Calculated properties

We ran phonons alone in PBEsol, at 300 K on ThPaPt2P2 in P-6m2 and found that its electron mean free path λ (300 K) is 2.0 nm.
We ran r²SCAN+rVV10 on EuBrCl in Pnma and found that its maximum on-site magnetic moment is 6.88 Bohr magnetons, its saturation magnetization is 1.04 T and its magnetic energy difference ΔE = E_other − EFM (lowest-energy other order) is 1 meV per magnetic atom.
We ran r²SCAN+U+rVV10 on ordered FeBr1.5Cl1.5 in R32 and found that its magnetic moment is 0.00 Bohr magnetons per atom.
We ran HSE06 on NaAg4F5 in R-3m and found that its calculated VBM–CBM gap is 1.91 eV.
When BeScAlS4 in Pnma is calculated with HSE06 with spin-orbit coupling, the calculated VBM–CBM gap is 2.57 eV.
We ran r2SCAN on Li2MnOS in Imma and found that its degree of spin polarisation of a current flowing in the best direction is 0.0 %, its maximum altermagnetic spin splitting is 0.00 eV, its avg. altermagnetic splitting ΔE_avg is 0.000 eV and its energy of the lowest non-altermagnetic order relative to the lowest altermagnetic order is -73.2 meV per magnetic atom.
We ran r2SCAN on K2PtP4 in C2/m and found that its mean atomic volume is 23.6 Å3/atom.
We ran PBE on Fe2MoO6 in I4122 and found that its ΔEf is -1.51 eV atom⁻¹.